At the DD-PBE0 on HSE06 geometries level, a Sr-on-Ga substitution in wurtzite GaN (P6₃mc, #186) (charge +1, spin 1, about Cs symmetry, nucleus: N with 4 Ga at 1.92 to 1.96 Å, 2.84 Å from the atom with the most spin, mean of 2 alike) shows an isotropic ¹⁴N hyperfine coupling a of 2.11 MHz, an axial ¹⁴N hyperfine coupling b (A∥ = a + 2b) of 1.85 MHz, a quadrupole coupling eQVzz/h of ¹⁴N of 0.27 MHz and a net spin on the atom (in its Voronoi cell) of 0.066 electrons.
According to DFT-HSE06, N on B's site next to N on B's site in h-BN (P63/mmc) (at the measured lattice, charge -1, spin 1/2, about C1 symmetry, nucleus: N with 1 N at 1.40 Å and 1 B at 1.41 Å, 2.21 Å from the atom with the most spin) (remark: a lower, rearranged state exists) has an isotropic ¹⁴N hyperfine coupling a of 48.9 MHz, an axial ¹⁴N hyperfine coupling b (A∥ = a + 2b) of 12.3 MHz, a quadrupole coupling eQVzz/h of ¹⁴N of 5.16 MHz, a field-gradient asymmetry η of 0.45, a net spin on the atom (in its Voronoi cell) of 0.216 electrons and a net s spin on the atom (in its PAW sphere) of 0.018 electrons.
According to DFT-HSE06, the complex formed by a B-on-Al substitution and a vacant N site in wurtzite AlN (P6₃mc, #186) (charge +2, spin 1/2, about Cs symmetry, nucleus: N with 4 Al at 1.84 to 1.91 Å, 1.84 Å from the atom with the most spin, mean of 2 alike) has an isotropic ¹⁴N hyperfine coupling a of 6.59 MHz, an axial ¹⁴N hyperfine coupling b (A∥ = a + 2b) of 1.61 MHz, a quadrupole coupling eQVzz/h of ¹⁴N of 0.35 MHz, a field-gradient asymmetry η of 0.42, a net spin on the atom (in its Voronoi cell) of 0.032 electrons and a net s spin on the atom (in its PAW sphere) of 0.003 electrons.
At the DFT-HSE06 level, the complex formed by a C-on-Si substitution and a Hf-on-Si substitution in beta-Si₃N₄ (charge +1, spin 1/2, about C1 symmetry, nucleus: N with 3 Si at 1.74 to 1.75 Å, 2.89 Å from the atom with the most spin) shows an isotropic ¹⁴N hyperfine coupling a of 4.26 MHz, an axial ¹⁴N hyperfine coupling b (A∥ = a + 2b) of 2.74 MHz, a quadrupole coupling eQVzz/h of ¹⁴N of -1.96 MHz, a field-gradient asymmetry η of 0.21, a net spin on the atom (in its Voronoi cell) of 0.046 electrons and a net s spin on the atom (in its PAW sphere) of 0.002 electrons.